Crystal	System	Functional	Remark	Result
solution equilibrium C$_2$H$_2$O$_4$ ⇄ C$_2$HO$_4$⁻ + H⁺ (solvent: water)	ligand, in any protonation state: oxalate	ωB97M-V/SMD//B3LYP-D4 with 12 explicit outer waters plus a DLPNO-CCSD(T) correction found without them	the method's mean absolute error on like measurements is 1.0 log units	pK_a at 25 °C 1.6
bare tungsten(110)	tetrakis(tert-butoxo)hafnium adsorbed on a full inhibitor layer of butylphosphonic acid (bound by BuPO3H2 → PC4H10O3* + ½ H2; 5.4 per nm²), at a gas pressure of 10 Pa, in a 1.48 nm² simulation cell	transition-state theory on optB88-vdW//r2SCAN+rVV10	not checked against measurements; with estimated vibrations	log10 θ$_{eq}$ of the intact molecule at 250 °C, neglecting reactions -6.2
hexagonal La$_2$O$_3$	hydrogen at an interstitial site, lowest-energy structure taken separately for each charge	DD-r2SCAN	not checked against measurements	minimum principal component of the elastic dipole tensor, charge state -1, Fermi level at the valence band maximum (positive for expansion) 0.5 eV; P$_2$ (principal elastic dipole components ordered P$_1$ ≤ P$_2$ ≤ P$_3$, positive = expansive), q = -1, E$_F$ = E$_{VBM}$ 5.1 eV; maximum eigenvalue of the elastic dipole tensor P$_{ij}$ for q = -1 and E$_F$ = E$_{VBM}$ (positive = expansive) 5.1 eV
gas-phase dissociative electron attachment e⁻ + RuMe(CO)2 → RuMe(CO)⁻ + CO	-	CCSD(T)//ωB97X-D3(BJ)	not checked against measurements; a ground state's spin is unsure	thermochemical threshold at 0 K 0.35 eV
gas-phase dissociative electron attachment e⁻ + SiF2(OSiMe3) → SiF2 + OSiMe3⁻	-	r2SCAN-D4//ωB97X-D3(BJ)	not checked against measurements	thermochemical threshold at 0 K 1.08 eV
isolated system of one neutral zinc atom and one neutral thallium atom	most stable electronic state found	scalar-relativistic r2SCAN	-	ε$_{HOMO}$(R = 1.4 Å) -4.88 eV; ε$_{HOMO}$(R = 1.5 Å) -4.58 eV; ε$_{HOMO}$(R = 1.6 Å) -4.39 eV; ε$_{HOMO}$(R = 1.8 Å) -4.10 eV; ε$_{HOMO}$(R = 2 Å) -3.87 eV; ε$_{HOMO}$(R = 2.2 Å) -3.67 eV
thermal ALD of Ru on Ru(0001) from Ru(acac)2(CO)2, then O2	doses: 10 Pa for 2 s then 100 Pa for 10 s, with 5 s purges, acac: acetylacetonate	a mean-field microkinetic model on rev-vdW-DF2 (worse than guessing on published processes)	this model missed its lab check; the model has no sink for the precursor's carbon, so any that stays limits growth; self-limited growth	net Ru loading per cycle at T = 100 °C 1.3 atoms/nm²; net Ru loading per cycle at T = 200 °C 2.0 atoms/nm²; net Ru loading per cycle at T = 300 °C 2.4 atoms/nm²; net Ru loading per cycle at T = 400 °C 3.0 atoms/nm²
Ga dangling bond with two As and one O back-bond near the Al$_2$O$_3$/cation-terminated In$_{0.5}$Ga$_{0.5}$As(001) interface	0.5 Å into the In0.5Ga0.5As from interface 2, the lower cation-terminated (001) face of In0.5Ga0.5As against Al2O3, total charge +1, reaction: Ga-H + H in a bond of the channel → bare Ga + H2	HSE06	one path at one site in one model; the bonds that change differ from those named; not checked against measurements	activation energy of the forward reaction 0.85 eV; E$_a$,rev 0.98 eV; E$_{FS}$ − E$_{IS}$ -0.13 eV
otherwise H-terminated Si(001)-(2×1)	reaction AsH2C(CH3)3(g) → AsHC(CH3)3* + H* (dissociative adsorption) at the two atoms of one dimer (bare Ge and bare Ge), cell cross-section 2.36 nm² parallel to the surface	r2SCAN+rVV10	-	zero-point energy correction to the activation energy from the adsorbed state -0.08 eV; ZPE correction to the transition state energy, referenced to the separated reactants -0.05 eV; ΔZPE_ads before reaction 0.03 eV; ZPE contribution to the overall reaction energy, from the separated reactants to the product 0.01 eV
dried amorphous SiO2, with strained, exposed Si and 1.4 free OH per nm²	reaction PH3 → PH2* + H* (opening one of the surface's Si-O bonds), 1.45 nm² cell, gas at 10 Pa	transition-state theory on HSE06-D3(BJ)//r2SCAN+rVV10	r2SCAN+rVV10 missed its lab check on sticking probabilities; one patch of a glass that a learned potential made; the product can fall back, so it assumes a further step that takes 1 s; the slab has a lower form; with estimated vibrations	log10(r$_{net}$ / s⁻¹) per site at 150 °C, competing reactions neglected -3.8; log10(r$_{net}$ / s⁻¹) per site at 250 °C, competing reactions neglected -5.2; log10(r$_{net}$ / s⁻¹) per site at 350 °C, competing reactions neglected -6.1; log10(r$_{net}$ / s⁻¹) per site at 450 °C, competing reactions neglected -6.8
the reaction IrCl* → Ir* + Cl* on Ir(111) precovered with 5.8 I per nm²	1.03 nm² cell	rev-vdW-DF2	this method missed its lab check on clean surfaces' barriers	activation energy from the adsorbed reactant 0.47 eV; reverse activation barrier from the separately adsorbed products 0.77 eV; change in transition-state energy from the clean surface, with both energies relative to the gas -0.35 eV
dissociation of adsorbed CH$_3$ into adsorbed CH$_2$ and H on Co(0001)	-	harmonic transition-state theory on optB88-vdW//rev-vdW-DF2	the same calculation in rev-vdW-DF2 missed its lab check on barriers	log10 of the rate constant of the forward reaction in s⁻¹ at 200 °C 7.2; log10 of the rate constant of the forward reaction in s⁻¹ at 300 °C 8.3; log10 of the rate constant of the forward reaction in s⁻¹ at 400 °C 9.1; log10 k$_b$ (s⁻¹ per site, unit coverages) at 300 °C 8.6
t-phase ZrO$_2$ (P42/nmc) with 3.12% Sr (cation-site basis) and 1.56% compensating O vacancies (O-site basis)	epitaxially strained to the (001) plane of the polar phase at -3% biaxial strain, in its own lowest-energy orientation, single Zr$_{31}$SrO$_{63}$ SQS	r2SCAN	the same calculation in r2SCAN+rVV10 missed its lab check	mean static dielectric constant at fixed strain 45.7; out-of-plane static dielectric constant at fixed strain, with the fourfold axis along the film normal 20.1; lowest principal clamped static permittivity ε^S 20.0; intermediate principal value of the clamped static dielectric tensor 51.8; largest principal static relative permittivity ε^S 65.5
H-covered Si(001)-2×1	band of the scissor of BH2 bonded to two Ge (one mode per cell) at the reacting site after the step BH3(g) + H* → BH2* + H2(g) (at a surface Ge atom next to Ge), 2.4 nm² cell	PBEsol	the product may have lower forms	vibrational frequency in the harmonic approximation 1026 1/cm
gas-phase dissociation HfF4(thf) → HfF4 + THF	thf: tetrahydrofuran	B2GP-PLYP-D3(BJ)//ωB97X-D3(BJ)	not checked against measurements	D_0 1.13 eV
unsupported (011) nanosheet comprising 4 cationic layers of orthorhombic Pca21-HfO$_2$	polar axis [001], no adsorbates	HSE06 on r2SCAN+rVV10 geometries	not checked against measurements; includes the effect of the field from its faces' net charge; it may have no barrier to the lower form; only metastable	surface excess energy per unit area relative to the parent crystal, averaged over both sides 1.712 J/m2; energy above the bulk monoclinic (P21/c) polymorph 1064.7 meV per cation
gaseous Ga(OiPr)	name: isopropoxogallium	ωB97X-D3(BJ)	-	Hirshfeld atomic charge of Ga 0.28 e; total Hirshfeld charge of the OCH(CH₃)₂ fragment -0.28 e
CH$_3$CHCHC(CH$_3$)O adsorbate on the Al/Rh-terminated RhAl(110) facet	-	optB88-vdW//rev-vdW-DF2	the same calculation in rev-vdW-DF2 missed its lab check	adsorption energy E$_{ads}$ (negative = bound) -1.72 eV; ΔE$_{form}$ with CH$_4$, H$_2$O and H$_2$ gases as the energy reference 3.59 eV
intermediate in the aqueous cleavage of the Ge-H bond of Ge(GeH3)(OH)2-H (a cluster model of germanium) by HF	3 further explicit waters, etchant at 1 mol/L, associative path; at this point: adduct	B3LYP-D4/C-PCM	-	internuclear distance of the scissile Ge–H bond to the leaving group 1.535 Å; internuclear separation R(Ge–F) of the new bond 2.098 Å; angle between the newly formed bond and the leaving-group bond 83 °
amorphous In-Zn-O with In:Zn = 1:2	O atom (bonded to 1 In and 3 Zn; 3.58 Å from the defect) at an O vacancy (charge 0; the missing O was bonded to 1 In and 3 Zn; nearest metals In at 1.3 Å, Zn at 1.7 Å, Zn at 2.4 Å, Zn at 2.6 Å and Zn at 3.5 Å)	LAK on r2SCAN geometries	such values missed their lab check; a learned potential made the glass	C_Q(¹⁷O) 2.48 MHz
Ag_Ni in NiAl(110) (Al/Ni-terminated, site depth 4.2 Å)	-	RPBE on rescaled rev-vdW-DF2 geometries	the same calculation in rev-vdW-DF2 missed its lab check on pure metals	formation energy of substitutional Ag on the Ni site, referenced to solid Ag and ferromagnetic solid Ni 1.72 eV
amorphous SiO$_2$ on (001) β-Ga$_2$O$_3$	Ga atom (bonded to 4 O at 1.82 to 1.89 Å; 4.6 Å into the β-Ga2O3 from the interface) in a stack	PBEsol ΔSCF on HSE06 geometries	atoms' shifts narrowly missed their lab check; one small model of the interface	shift in the gallium 2p binding energy from its average in the interior of the beta-Ga$_2$O$_3$ 0.26 eV; initial-state part of the Ga 2p shift (relative to the mean line inside the β-Ga2O3) 0.26 eV; final-state (screening) part of the Ga 2p shift (relative to the mean line inside the β-Ga2O3) 0.00 eV
gaseous BF3(OMe2)⁻	doublet, in loosely held pieces, anion of: (dimethyl ether)trifluoroboron	ωB97X-D3(BJ)	-	d$_{min}$(B–F) 1.407 Å; boron–oxygen distance 1.459 Å
one He atom on free-standing monolayer 1H-MoS2 with one Mo vacancy	-	transition-state theory on r2SCAN+rVV10	not checked against measurements; rough, by a factor of ten or more; no tunnelling	per-pore rate of crossing the membrane barrier as log₁₀(r/s⁻¹), from the free gas at 25 °C and 1 bar -18.1; log₁₀ of the preexponential factor A in s⁻¹ for crossing the membrane, per opening, from gas at 25 °C and 1 bar 6.1; per-pore rate of crossing the membrane barrier as log₁₀(r/s⁻¹), from the free gas at 400 °C and 1 bar -4.2; log₁₀ of the preexponential factor A in s⁻¹ for crossing the membrane, per opening, from gas at 400 °C and 1 bar 6.5